Calculated properties

compound, symmetry, case, theory, remark, result
HfZrSi2O8, "I-4m2, #119", "point defect v_Si^{×} (site 2 of 2), relative to the pure elements, supercell of 36 atoms", PET-OMat-S (machine-learned potential), -, energy of formation 14.62 eV
SnGeSeTe, R3m, -, DFT (PBEsol), -, G_Hill 30.26 GPa; Hill-averaged Young's modulus 74.16 GPa; elastic stiffness constant C11 97.00 GPa; elastic stiffness constant C12 22.45 GPa; elastic stiffness constant C13 29.92 GPa
ordered Sn0.5Ge0.5Te, "C2/m, #12", "(11-20)-oriented surface, 6.5 Å thick", DFT-LDA, -, calculated energy gap 0.00 eV
InGa3Se3S, P3m1, "Hg substituting for In, 1 in 4", rev-vdW-DF2, doubtful: it includes the strain energy of another functional's geometry, substitution energy E_sub 1.28 eV
Li3Ga2AlO6, "C2/m, #12", -, SevenNet-0 (machine-learned potential), -, volume per atom 8.9 Å³ per atom
PtFe3, -, "(111) film, about 8 Å thick", DFT (PBEsol), -, magnetization M 2.14 μ_B/atom
Ta2MoReS8, Cm, "sheet, 2 layers", vdW-DF, -, work function Φ 5.68 eV
ordered Sn0.5Si0.5, "Pmma, #51", "(001)-oriented surface, slab thickness 12.2 Å, H-passivated", PET-OMat-S (machine-learned potential), -, γ (relative to bulk and molecular H2) 0.787 J m-2